The reaction SiH2CH3* + H* → SiH2* + CH4(g) (elimination from an adsorbed fragment; the group's CH3 leaves with the other site's H) at neighbouring atoms of two dimers in one row (Si-SiH2CH3 and Si-H) on H-terminated Si(001)-(2×1) except at the reaction site (in-plane supercell area 2.36 nm²) was studied in r²SCAN+rVV10, where its zero-point energy correction to the activation energy equals -0.04 eV.